Calculated properties

According to RPBE//rev-vdW-DF2, the reaction Ir(C2H4)2(acac)* → Ir(C2H4)2* + acac* on Ir(211) precovered with 7.7 O per nm² (1.82 nm² cell, acac: acetylacetonate) (remark: the barrier may be too high, as the path starts above the reactants' lowest state; only an estimate, as no saddle converged; the reactant is unbound in this method, so this means little) has an activation barrier from the adsorbed reactant of 2.80 eV. According to r2SCAN, V_O near the a-La2O3/a-SiO2 interface (2.4 Å into the amorphous La2O3 from interface 1, total charge 0, reaction: the O vacancy + H2 → 2 H on its cations) (remark: one path at one site in one model; the start was held apart, and is no minimum; a doubtful saddle; no saddle lies above both ends; a lower spin state wasn't relaxed; only H's modes are counted; not checked against measurements) has a zero-point correction to the forward barrier (with hydrogen) of 0.000 eV, a zero-point correction to the forward barrier (with deuterium) of 0.000 eV, a zero-point correction to the reverse barrier (with hydrogen) of 0.117 eV, a zero-point correction to the reverse barrier (with deuterium) of 0.083 eV, a zero-point correction to the reaction energy (with hydrogen) of -0.117 eV and a zero-point correction to the reaction energy (with deuterium) of -0.083 eV. At the RPBE level, a Si DB (back bonds: 2 Ge, 1 O) near the HfO2/SiO2/Si0.75Ge0.25(001) interface (Si0.75Ge0.25 pseudomorphic to Si) (0.4 Å into the Si0.75Ge0.25 from interface 4, the lower (001) face of Si0.75Ge0.25 against SiO2, total charge 0, reaction: Si-H + HCl → Si-Cl + H2) (remark: one path at one site in one model; not checked against measurements) shows a reaction energy from separated reactants to separated products of -0.50 eV. At the RPBE ΔSCF on r²SCAN+rVV10 geometries level, an F atom (in ClF, which has no bond to the surface; bonded to Cl) of reacted ClF3 (split into ClF2 (on Ti) and F (on Ti)) on (111) face of TiN with NH filling all positions of the missing next nitrogen layer (coverage = 1.08/nm2) (remark: its lab check passed, but had no case like this; an idealized termination; other products may be lower; a charge-transfer final state, so the main line may lie higher) shows a core-level F 1s binding energy (from the Fermi level, calibrated to one measured line) of 683.86 eV. At the r²SCAN-D4//ωB97X-D3(BJ) level, the gas-phase reaction Hf(CH3O)(MeCp)2(CH3) + Si(O)(OSiH3)2 → Hf(OSi(OCH3)(OSiH3)2)(MeCp)2(CH3) (second reactant: a molecular model of a silanone, which is an Si=O; surface modeled: silica) (remark: not checked against measurements) shows a reaction enthalpy at 298 K of -341.2 kJ/mol. At the ωB97M-V/SMD//B3LYP-D4 with no outer waters level, the complexation equilibrium [Sr(H2O)9]²⁺ + C3H2O4²⁻ ⇌ [Sr(C3H2O4)(H2O)7] + 2 H2O in water (ligand, in any protonation state: malonate) (remark: this method missed its lab check; the method's mean absolute error on like measurements is 9.3 log units) shows a log10 of the binding constant at 25 °C of 6.3 and a standard Gibbs energy of reaction at 25 °C of -35.8 kJ/mol. According to r²SCAN + T-matrix and Boltzmann transport, Re on Si's site in 4H-SiC in P63mc (4H polytype, hexagonal (h) Si site, charge +1, 2 unpaired electrons, no free-carrier scattering, averaged over directions) (remark: this method missed its lab check on dopants that give free carriers; the defect's scattering is probably a little low; leaves out scattering by the defect's spin or reorientation; rough, as it's largely extrapolated to long waves) has a lattice thermal conductivity at 300 K (1e21 defects/cm³) of 39.0 W/(m K). At the r2SCAN level, vacancy-mediated Au diffusion in zirconium carbide ZrC in Fm-3m (substitutional on the Zr site, paired with V_Zr) shows a Bader charge of Au (at the transition state) of 0.03 e, a magnetic moment of Au (at the transition state) of 0.01 μB, a relaxation volume (at the transition state) of 8.1 Å³ and a shortest Au-C distance (at the transition state) of 2.01 Å. According to HSE06, N interstitial near the amorphous Al2O3/amorphous InGaZnO4 interface (1.1 Å into the amorphous InGaZnO4 from interface 1, bonded to 1 Ga + 2 O at charge +3, bonded to 1 Al + 1 Ga + 1 O + 1 Zn at charge -1) (remark: one site in one model; one charge is only metastable; the glass itself may hold the carrier; this method missed its lab check; includes rebonding) has a vertical level above valence band of amorphous InGaZnO4 (charge -1 to 0) of 0.44 eV, a relaxation energy after the vertical transition (charge -1 to 0) of 2.18 eV and a mass-weighted displacement ΔQ between the charge states (0/-1) of 15.4 amu^½ Å. At the r²SCAN molecular dynamics level, the recoil ejection of HfF4 from the surface of reconstructed bare monoclinic HfO2(001) with O then replaced by 2 F at 11.4 per nm² (HfF4 (bridging ligands included) given a 19.1 eV kick normal to and out of the surface, 2 Hf-O, 1 Hf-F and 4 F-Hf bonds to the surface, Hf lying 1.22 Å below the top atom, 1.06 nm² lateral cell, 0 K, one MD run) (remark: may be off, as the trajectory didn't conserve energy well) shows a rise of the HfF4 (at 363.11 fs) of 6.53 Å, a rise of the HfF4 (at 410.8 fs) of 7.03 Å and a rise of the HfF4 (at 456.25 fs) of 7.52 Å. At the r²SCAN+rVV10//rev-vdW-DF2 level, the reaction Al(Me-amd)(C2H5)2* → Al(Me-amd)(C2H5)* + C2H5* on Al/Cu-terminated θ-CuAl2(101) (Me-amd: N,N'-dimethylacetamidinate) (remark: the same calculation in rev-vdW-DF2 missed its lab check) shows an activation barrier from the adsorbed reactant of 0.19 eV and an energy of the transition state relative to the gas-phase reactant of -1.51 eV. According to RPBE on r²SCAN+rVV10 geometries, one Sc atom on suspended single-layer 1H-WSe2 with one O substituting for Se on the upper side (remark: not checked against measurements) has a barrier to pass through the sheet from where it lands (from above) of 3.13 eV and a barrier to pass through the sheet from where it lands (from below) of 1.83 eV. According to HSE06, near-interface N_O in an a-HfO2/a-In3GaZn2O8 stack (0.5 Å from interface 1 in a-In3GaZn2O8, coordinated by 1 Ga, 1 Hf and 1 Zn) (remark: one site in one model; a metastable level; the glass itself may hold the carrier; includes a wider rearrangement of the stack; not converged with the cell's size; its depth differs with its charge; this method missed its lab check; includes rebonding) has a vertical level above valence band of amorphous In3GaZn2O8 (charge +4 to +5) of 0.36 eV, a relaxation energy after the vertical transition (charge +4 to +5) of 1.67 eV and a mass-weighted displacement ΔQ between the charge states (+5/+4) of 5.8 amu^½ Å. According to ωB97X-D3(BJ), the reaction of Rh(OH)2F4 with H2O to form Rh(OH)3F3 and HF in the gas phase has an activation entropy at 298 K and 1 bar (from separated reactants, quartet path) of -140.2 J/(mol K) and a zero-point contribution to the activation enthalpy (from separated reactants, quartet path) of 7.2 kJ/mol. According to RPBE//rev-vdW-DF2, the ALD surface step RhCl(CO)2* + O* → RhCl(CO)* + CO2* on Rh(211) with 7.5 nm⁻² of preadsorbed O (in-plane cell area 1.07 nm²) (remark: the barrier may be too high, as the path starts above the reactants' lowest state; the layer rearranges into a higher form than its reference, and a lower one may exist; the clean surface's value is doubtful; the barrier may be too low, as DFT didn't follow the whole path; it binds differently on the clean surface) has an energy of the transition state less that on the clean surface, both relative to the gas of 3.37 eV. At the r2SCAN level, an O atom (bonded to 4 In; 3.08 Å from the defect) at interstitial H (charge -1; as a hydroxyl; nearest metals In at 2.4 Å, In at 2.5 Å, In at 2.7 Å, In at 2.9 Å and Ga at 3.2 Å) in amorphous mixed oxide of indium, gallium and zinc in the atomic proportions 10:1:1 (remark: such values missed their lab check; a learned potential made the glass; it may ionize in a larger cell; metals trap two of the electrons, and in HSE06 such forms are almost never as stable as charge +1; includes a lasting rearrangement of the glass; the sign means little, as η is near 1) shows a quadrupole coupling C_Q of ¹⁷O of -3.35 MHz and a field-gradient asymmetry η of 0.92.